Simulation summary

otherwise bare (10-10) surface of β-Si3N4 with 13.6 H adatoms per nm², 1.32 nm² surface cell by r2SCAN+rVV10 (remark: a rebuilt layer, which a real surface needn't reach) -> number of broken back bonds per cell 6
initially unpassivated tungsten (110) surface with bromine adsorbed to an areal density of 1.2 atoms/nm², 0.85 nm² surface cell by r2SCAN+rVV10 -> number of broken back bonds per cell 0
initially clean ZrN(100) after adsorption of 7.2 O atoms per nm², 0.84 nm² surface cell by r2SCAN+rVV10 (remark: a rebuilt layer, which a real surface needn't reach; the slab may be too thin) -> number of broken back bonds per cell 12